Calculated properties

HSE06 gives the (001) surface plane of Ruddlesden–Popper Ta₂SrK₂O₇ (terminated by K over O, from the bulk band edges) a conduction band minimum below the vacuum level of 1.3 eV.
r2SCAN+rVV10 gives the (100) surface of Tl2Te3 (space group C2/c) (ending in half a plane of Te over Tl, from the bulk band edges) a conduction band minimum below the vacuum level of 4.0 eV.
r2SCAN+rVV10 gives the (001) surface plane of cotunnite (lead chloride) (terminated by Cl over Pb, from the bulk band edges) a conduction band minimum below the vacuum level of 2.7 eV.
HSE06 predicts that the (110) surface plane of C₂₄H₂₈Nd₂O₂₆ (space group No. 2) (terminated by O (out of 4 O) over 3 H (out of CH₄O), CHO (out of CH₄O), 3 O (out of 4 O) and H, from the bulk band edges) (remark: 4f levels left out) has a conduction band minimum below the vacuum level of 2.8 eV.
HSE06 predicts that the (11-20) surface of Zn2InSbO6 (space group R3) (ending in O over 2 O, from the bulk band edges) has a conduction band minimum below the vacuum level of 5.3 eV.
HSE06 predicts that the (101) surface plane of ordered CuGa₀.₅Al₀.₅S₂ (space group No. 82) (terminated by Cu over S, Cu, S and Al, from the bulk band edges) has a conduction band minimum below the vacuum level of 3.4 eV.
HSE06 gives the (211) surface plane of NbLa₂O₅ (space group No. 87) (terminated by O (out of 4 O) over 3 O (out of 4 O) and Nb, from the bulk band edges) a conduction band minimum below the vacuum level of 4.6 eV.
r²SCAN gives the (111) surface plane of half-Heusler PdYSb (terminated by Sb over Pd, from the bulk band edges) a conduction band minimum below the vacuum level of 4.7 eV.
r²SCAN predicts that the (0001) surface plane of strontium fluorapatite (space group No. 176) (terminated by half a plane of Sr over 3 O, from the bulk band edges) has a conduction band minimum below the vacuum level of -0.3 eV.
r2SCAN+rVV10 gives the (010) surface plane of Cd₂MgSe₃ (space group No. 44) (terminated by CdSe over MgSe, from the bulk band edges) a conduction band minimum below the vacuum level of 4.7 eV.
r²SCAN predicts that the (130) surface plane of Cu₃Er₂RbS₅ (space group No. 63) (terminated by Cu over Rb, from the bulk band edges) (remark: 4f levels left out) has a conduction band minimum below the vacuum level of 2.5 eV.
HSE06 gives the (11-1) surface plane of BiLaBa₂O₆ (space group No. 12) (terminated by O over LaBiO₂, from the bulk band edges) a conduction band minimum below the vacuum level of 2.2 eV.